Calculated properties

| Formula | Case | Method | Remark | Result |
|---|---|---|---|---|
| Al–P bond oxidation in Al(OH)2(H2O)-PH2 (AlP cluster model) by aqueous H2O2 | reactants plus 3 explicit H2O, etchant conc. 1 M, multistep oxidative route | ωB97M-V/SMD//B3LYP-D4 | this method missed its lab check; includes the metal's uptake of water; the metal may hold too few waters | Gibbs free energy at 25 °C of the 3rd intermediate (bond uncleaved, newly coordinated non-aqua ligand on the metal) minus that of the isolated reactants -46.8 kJ mol⁻¹; free energy of the product complex with respect to the isolated reactants at 25 °C -426.1 kJ mol⁻¹ |
| breaking of the Si-N bond by H2F3⁻(aq) in SiN_x modeled as the cluster Si(NH2)F2-NHSiH3 | 3 additional explicit water molecules, 1 M etchant, associative mechanism | ωB97M-V/SMD//B3LYP-D4 | this method missed its lab check | Gibbs free energy of the third intermediate (adduct) relative to the separated reactants at 25 °C -37.5 kJ mol⁻¹; Gibbs free energy of the fourth transition state (3 H transfers) relative to the separated reactants at 25 °C -17.4 kJ mol⁻¹; Gibbs free energy of the fourth intermediate (adduct) relative to the separated reactants at 25 °C -78.3 kJ mol⁻¹; relative Gibbs energy of transition state 5 (Si–N scission, 25 °C, separated reactants = 0) -53.9 kJ mol⁻¹; free energy of the product complex with respect to the isolated reactants at 25 °C -102.8 kJ mol⁻¹ |
| aqueous cleavage of the Si-O bond of Si(OSi(OH)3)F2-OSi(OH)3 (a cluster model of SiO2) by acid hydrolysis with H3O⁺ | 3 additional explicit water molecules, 1 M etchant, associative mechanism | PBE0-D3(BJ)/SMD//B3LYP-D4 | this method missed its lab check; probably too high, as the hydronium must stay beside the bond | Gibbs free energy of the third intermediate (adduct) relative to the separated reactants at 25 °C 70.4 kJ mol⁻¹; free energy of the Si–O bond-breaking transition state TS4 relative to the isolated reactants at 25 °C 73.7 kJ mol⁻¹; free energy of the product complex with respect to the isolated reactants at 25 °C 42.0 kJ mol⁻¹ |
| aqueous cleavage of the Si-H bond in SiH(NH2)2-H (cluster model of H-rich nitride or polysilazane) by HF2⁻ | 3 additional explicit water molecules, 1 M etchant, associative mechanism | r²SCAN-D4/SMD//B3LYP-D4 | this method missed its lab check | free energy of the third intermediate, with the bond cleaved and a new group attached to the centre, with respect to the isolated reactants at 25 °C -3.0 kJ mol⁻¹; G(TS4) − G(separated reactants) for H transfer at 25 °C -1.7 kJ mol⁻¹; free energy of the product complex with respect to the isolated reactants at 25 °C -113.6 kJ mol⁻¹ |